Within r²SCAN, Hf2MoCu (Fm-3m) is found to have a CIELAB lightness L* of 82, a CIELAB red-green coordinate a* of -5, a CIELAB yellow-blue coordinate b* of 14 and a chroma (C*ab) of 15.

BaPb2MnCl8 (P2/m) was studied in r2SCAN+U+rVV10, where its average spin moment per Mn atom including induced moments equals 5 μB.